DFT results

KBeP3O9 (space group P212121), at 300 K | DFT-r2SCAN | phonon frequency at 50% of cumulative κ_lat (grain size 100 nm) 81 cm^-1
AgPd(SO₄)₂ (space group C2/m), at T = 300 K | DFT-r2SCAN | phonon frequency at 50% of cumulative κ_lat (grain size 100 nm) 75 cm^-1
Ba₂Sc₂(B₂O₅)(BO₃)₂ (space group C2/c), at T = 300 K | DFT-r2SCAN | phonon frequency at 50% of cumulative κ_lat (grain size 100 nm) 60 cm^-1 | phonon frequency at 90% of cumulative κ_lat (grain size 100 nm) 306 cm^-1
AuSeO4 (space group P-1), at 300 K | r2SCAN+rVV10 | phonon frequency at 90% of cumulative κ_lat (grain size 100 nm) 181 cm^-1
anti-bixbyite Mg₃P₂, at T = 300 K | DFT-r2SCAN | phonon frequency at 50% of cumulative κ_lat (grain size 100 nm) 75 cm^-1 | phonon frequency at 90% of cumulative κ_lat (grain size 100 nm) 175 cm^-1
CaCoSi₄O₁₀ (space group Ccce), at T = 300 K | r2SCAN+U | phonon frequency at 50% of cumulative κ_lat (grain size 100 nm) 125 cm^-1 | phonon frequency at 90% of cumulative κ_lat (grain size 100 nm) 525 cm^-1
Ti2O(PO4)2 (space group P-1), at 600 K | DFT-r2SCAN | phonon frequency at 50% of cumulative κ_lat (grain size 100 nm) 72 cm^-1 | phonon frequency at 90% of cumulative κ_lat (grain size 100 nm) 393 cm^-1
Cd₃Al₂Si₃O₁₂ garnet, at T = 600 K | DFT-r2SCAN | phonon frequency at 50% of cumulative κ_lat (grain size 100 nm) 58 cm^-1 | phonon frequency at 90% of cumulative κ_lat (grain size 100 nm) 383 cm^-1
RbBe₂F₅ (space group C2), at T = 300 K | DFT-r2SCAN | phonon frequency at 50% of cumulative κ_lat (grain size 100 nm) 82 cm^-1
SnO(SO4) (space group C2/c), at 300 K | DFT-r2SCAN | phonon frequency at 50% of cumulative κ_lat (grain size 100 nm) 74 cm^-1 | phonon frequency at 90% of cumulative κ_lat (grain size 100 nm) 255 cm^-1
SiH (space group P3̄m1), at T = 300 K | r2SCAN+rVV10 | phonon frequency at 90% of cumulative κ_lat (grain size 100 nm) 439 cm^-1
BaBAsO5 (space group P3121), at 300 K | DFT-r2SCAN | phonon frequency at 50% of cumulative κ_lat (grain size 100 nm) 109 cm^-1
AlPO₄ (space group I4̄), at T = 300 K | DFT-r2SCAN | phonon frequency at 50% of cumulative κ_lat (grain size 100 nm) 95 cm^-1 | phonon frequency at 90% of cumulative κ_lat (grain size 100 nm) 209 cm^-1
BiTiSbO₆ (space group P3̄1c), at T = 300 K | DFT-r2SCAN | phonon frequency at 50% of cumulative κ_lat (grain size 100 nm) 97 cm^-1 | phonon frequency at 90% of cumulative κ_lat (grain size 100 nm) 379 cm^-1
Mg(OH)F (space group Pnma), at T = 300 K | DFT-r2SCAN | phonon frequency at 50% of cumulative κ_lat (grain size 100 nm) 146 cm^-1
CaCoP₄O₁₂ (space group C2/c), at T = 300 K | r2SCAN+U | phonon frequency at 90% of cumulative κ_lat (grain size 100 nm) 224 cm^-1
Ni(ClO4)2 (space group R-3), at 300 K | r2SCAN+rVV10 | phonon frequency at 50% of cumulative κ_lat (grain size 100 nm) 72 cm^-1
CaYMo2O8 (space group I-4), at 600 K | r2SCAN+U | phonon frequency at 50% of cumulative κ_lat (grain size 100 nm) 63 cm^-1 | phonon frequency at 90% of cumulative κ_lat (grain size 100 nm) 281 cm^-1
LaCu₃Fe₄O₁₂ (space group Im3̄), at T = 600 K | r2SCAN+U | phonon frequency at 50% of cumulative κ_lat (grain size 100 nm) 89 cm^-1 | phonon frequency at 90% of cumulative κ_lat (grain size 100 nm) 237 cm^-1
RbCr(SO4)2 (space group P-3), at 300 K | r2SCAN+U | phonon frequency at 50% of cumulative κ_lat (grain size 100 nm) 93 cm^-1
Ba₃Co(CN)₃ (space group P6₃/m), at T = 300 K | DFT-r2SCAN | phonon frequency at 90% of cumulative κ_lat (grain size 100 nm) 118 cm^-1
Sr₂ZnRhO₆ (space group P2₁/c), at T = 300 K | DFT-r2SCAN | phonon frequency at 50% of cumulative κ_lat (grain size 100 nm) 79 cm^-1 | phonon frequency at 90% of cumulative κ_lat (grain size 100 nm) 505 cm^-1
RbZnBe₃F₉ (space group P6̄c2), at T = 300 K | DFT-r2SCAN | phonon frequency at 50% of cumulative κ_lat (grain size 100 nm) 55 cm^-1
Ca₃Sc₂Ge₃O₁₂ (space group Ia3̄d), at T = 600 K | DFT-r2SCAN | phonon frequency at 50% of cumulative κ_lat (grain size 100 nm) 75 cm^-1 | phonon frequency at 90% of cumulative κ_lat (grain size 100 nm) 213 cm^-1